Crystal; Space group; System; Theory; Result; measured
Hf2MoSi2; P4/mbm, no. 127; (301) facet; r2SCAN; vacuum work function 4.2 eV; -
MnSn; P4/nmm, no. 129; (102) facet; r2SCAN; surface energy γ 0.7 J/m^2; -
FeCo2B; Pnma, no. 62; (110) facet; r2SCAN; surface energy γ 2.5 J/m^2; -
Fe3O2(O2)3; R-3m, no. 166; -; r²SCAN+U; mean atomic volume 11 Å³/atom; -
LiAlSe2; Pna21; -; r2SCAN; enthalpy of formation -1.3 eV atom⁻¹; -
Y3MgN; Imma, no. 74; -; r2SCAN; enthalpy of formation -0.8 eV atom⁻¹; -
Cu8Ga; I4/mmm, no. 139; (211) facet; r2SCAN; vacuum work function 4.5 eV; -
WC-type ZrS; -; -; r2SCAN; magnetization M 0.0 μ_B/atom; -
Hf2CoCuSn2; P3m1, no. 156; (10-13) facet, no spin; r2SCAN; surface energy γ 1.8 J/m^2; -
PbMg2Cl6; P-31m, no. 162; -; r2SCAN; enthalpy of formation -1.9 eV atom⁻¹; -
B1 BaO; -; -; AFQMC on cohesion (against r²SCAN); change in cohesive energy on going from DFT to auxiliary-field QMC -0.09 eV atom⁻¹; -
Ho2Fe3Al; R-3m, no. 166; -; r2SCAN; mean atomic volume 17 Å³/atom; -
wurtzite GaAs; P63mc, no. 186; -; r2SCAN; enthalpy of formation -0.4 eV atom⁻¹; GaAs (F-43m): formation enthalpy = -71 kJ/mol (298 K)
Mo2Mn3Si; P63/mmc, no. 194; (11-22) facet; r2SCAN; vacuum work function 4.1 eV; -
hexagonal MnNiGe; -; -; r2SCAN; magnetization M 0.0 μ_B/atom; -
K3Li3P2; R-3m, no. 166; -; HSE06; calculated min. direct gap 2.01 eV; -